DFT results

We ran detailed balance with unit sticking on RPBE//rev-vdW-DF2 on AlClI2 adsorbed on Al-terminated γ-TiAl(110) (remark: the same calculation in rev-vdW-DF2 missed its lab check on binding energies) and found that its log10 of the desorption rate constant in s⁻¹ (200 °C) is 4.4, its log10 of the desorption rate constant in s⁻¹ (300 °C) is 6.6 and its log10 of the desorption rate constant in s⁻¹ (400 °C) is 8.1.
We ran detailed balance with unit sticking on optB88-vdW//rev-vdW-DF2 on BF3/Mo(111) (remark: the same calculation in rev-vdW-DF2 missed its lab check on binding energies) and found that its log10 of the desorption rate constant in s⁻¹ (200 °C) is 3.5, its log10 of the desorption rate constant in s⁻¹ (300 °C) is 5.7 and its log10 of the desorption rate constant in s⁻¹ (400 °C) is 7.2.